| compound | case | theory | remark | result |
|---|---|---|---|---|
| single silver atom substituted into the copper lattice 1.2 Å beneath the (110) face | - | r²SCAN+rVV10 on rescaled rev-vdW-DF2 geometries | the same calculation in rev-vdW-DF2 missed its lab check on pure metals | E_f(Ag_Cu) with respect to solid Ag and Cu 0.31 eV; E_seg (vs. equivalent site 3.7 Å deep, negative when this site is preferred) -0.20 eV |
| gas-phase reaction Ti(N(CH3)2)4 + Si(NH2)4 → Ti(NHSi(NH2)3)(N(CH3)2)3 + HN(CH3)2 | second reactant: a molecular model of an amino group; surface modeled: silicon nitride | r²SCAN-D4//ωB97X-D3(BJ) | not checked against measurements; the new group bends back onto the metal, which a surface may not allow | 298 K reaction enthalpy -6.4 kJ mol⁻¹ |
| slab model of the tetragonal HfO2 (100) surface (P42/nmc, free-standing, 8 cation layers) | Miller indices based on a 3.6 × 3.6 × 5.2 Å unit cell, each surface carrying 3 extra O in peroxide form per 37 Å² cell | one-shot HSE06 on r²SCAN+rVV10 orbitals and geometries | this method missed its lab check; it may have no barrier to the lower form; only metastable; the k-mesh can miss a band edge | ionisation potential from the bulk valence band maximum at the higher-vacuum-level face 9.76 eV; bulk-referenced IP of the surface with the lower vacuum energy 9.36 eV |
| H_i in a-In-Zn-O (In:Zn = 2:1) | -1 charge, hydroxyl H on an O linked to In at 2.17, 2.23 Å, next O at 1.79 Å from H | r2SCAN | a learned potential made the glass; this method's wavenumbers just missed their lab check | harmonic wavenumber of the O–H stretching mode 3299 cm-1; O–H bond distance 0.986 angstrom; net Bader charge of H 0.60 e |
| B–Ca pair (neutral atoms, isolated) | energy: CM frame, scattering: classical, potential: repulsive part, state: lowest found | scalar-relativistic Hartree-Fock | not checked against measurements | σ_m at 100 eV 2.05 Å²; σ_m at 300 eV 1.06 Å²; σ_m at 1000 eV 0.412 Å²; σ_m at 3000 eV 0.156 Å² |
| amorphous InGaZnO4 | O atom (bonded to 2 Ga and 1 Zn; 3.07 Å from the defect) at an O vacancy (charge +2; the missing O was bonded to 2 In and 2 Zn; nearest metals Zn at 2.2 Å, In at 2.4 Å, In at 2.4 Å, Ga at 3.0 Å and Zn at 3.5 Å) | LAK on r²SCAN geometries | such values missed their lab check; a learned potential made the glass; includes a lasting rearrangement of the glass | ¹⁷O quadrupolar coupling constant C_Q 4.20 MHz |
| non-crystalline In2O3 | O atom (of a hydroxyl; neighbours In at 2.20 Å (which has 6 O), In at 2.21 Å (5 O), In at 2.36 Å (5 O); H at 0.989 Å; 0.99 Å from the defect) at interstitial H (charge -1; as a hydroxyl; nearest metals In at 2.2 Å, In at 2.4 Å, In at 2.5 Å, In at 3.0 Å and In at 3.4 Å) | LAK ΔSCF on r²SCAN geometries | a learned potential made the glass; it may ionize in a larger cell; metals trap two of the electrons, and in HSE06 such forms are almost never as stable as charge +1; without the cell's charged background, about 0.2 eV higher per unit of positive charge | E_B(O 1s) − ⟨E_B(O 1s, defect-free film)⟩ 1.36 eV |
| hydrogen-terminated (100) surface of Si0.5Ge0.5 in the 2×1 reconstruction, each dimer atom singly capped, following adsorption of 6.5 oxygen atoms per square nanometer | reaction H2O(g) → O(surface) + H2(g), in-plane supercell area: 1.23 nm2 | r²SCAN+rVV10 | this method missed its lab check on metals; a rebuilt layer, which a real surface needn't reach; one random arrangement of the alloy | integral reaction energy at this coverage, averaged from zero coverage -1.36 eV |
| bare β-Si3N4(0001) | surface N atom (bonded to H and 2 Si; donating an H bond to O; 0.3 Å below the adsorbate-free surface's top heavy atom) beside reacted acetylacetone (enol) (split into C5H7O2 (on N and Si) and H (on N)), coverage 0.67 per nm² | HSE06 ΔSCF on r²SCAN+rVV10 geometries | its lab check passed, but had no case like this; the surface is metastable, as it has a lower form; other products may be lower | nitrogen 1s ionisation energy referred to the adsorbate-free surface's vacuum level after calibration against a single measured line 403.11 eV; ΔBE(N 1s) vs. the substrate peak 0.46 eV |
| Be–Bi pair (neutral atoms, isolated) | Be → Bi (at rest), vs. E_lab, classical scattering on the repulsive part of V(r), lowest state found | scalar-relativistic r²SCAN | not checked against measurements | nuclear stopping cross section at 104 eV 23.2 eV Å²; nuclear stopping cross section at 313 eV 38.5 eV Å²; nuclear stopping cross section at 1043 eV 58.9 eV Å²; nuclear stopping cross section at 3129 eV 76.7 eV Å² |
| SiCl4 adsorbed on Si(100)-(2×1), with one NH2 and one H on each dimer, and every NH2 on the same side of the row | coverage 0.85 per nm², intact | RPBE-D3//r²SCAN+rVV10 | not checked against measurements | electronic adsorption energy ΔE_ads, exothermic negative -0.29 eV |
| periodic (101) heterostructure of rutile-structured TiO2 and SiO2 | 1 and 3 cation planes in turn, stress-free, space group P21, the ideal rutile cell's axes, single domain at 0 K and fixed strain | PBEsol | the same calculation in r2SCAN+rVV10 missed its lab check; functionals disagree on how polar it is; the cell is polar, so this may be a frozen ferroelectric's response; undoped rutile TiO2 comes out much too soft | average static dielectric constant 35.5; out-of-plane static dielectric constant 16.7; total (electronic + ionic) dielectric constant along a 41.9; b-axis static dielectric constant 46.6; static permittivity parallel to the c axis 17.9 |
| clean AlN(10-10) surface | surface Al atom (bonded to 3 N, and to O of the adsorbate; level with the adsorbate-free surface's top heavy atom) beside intact adsorbed acetic acid, surface coverage 1.08 nm⁻² | r²SCAN on r²SCAN+rVV10 geometries | at best metastable, as a reacted form is lower | ground-state partial charge on Al from Bader analysis 2.42 e; Bader atomic charge q(Al) in the core-hole final state, hole charge counted 2.73 e |
| transition state in the aqueous cleavage of the Ga-O bond of Ga(OH)F(H2O)-OGa(OH)2(H2O) (a cluster model of Ga2O3) by acid hydrolysis with H3O⁺ | 3 further explicit waters, etchant at 1 mol/L, hydrolysis; at this point: Ga-O breaks | B3LYP-D4/C-PCM | - | length of the Ga–O bond to the leaving group 2.814 angstrom; magnitude of the imaginary wavenumber 59 cm-1 |
| Sn–Lu pair (neutral atoms, isolated) | lowest-lying state found, measured from the free-atom dissociation limit | scalar-relativistic ωB97M-V | not checked against measurements | interatomic potential at 1.5 Å 34.50 eV; interatomic potential at 1.6 Å 23.01 eV; interatomic potential at 1.8 Å 10.00 eV; interatomic potential at 2 Å 3.951 eV; interatomic potential at 2.2 Å 0.695 eV; interatomic potential at 2.4 Å -0.861 eV |
| unsupported 12-cation-layer (101) slab cleaved from ferroelectric o-Hf0.5Zr0.5O2 (Pca21) | polar axis along c, alternating Hf and Zr planes, 1 OH⁻ adsorbed on the positive surface and 1 H⁺ on the negative surface per 37 Å² cell | r²SCAN+rVV10 | not checked against measurements | surface stress σ_s parallel to the 5.04 Å side of the cell (+ tensile, − compressive) 0.77 N/m; surface stress perpendicular to the 5.04 Å cell edge (tensile positive) 5.63 N/m; shear surface stress along the 5.04 Å cell edge (absolute value) 1.43 N/m |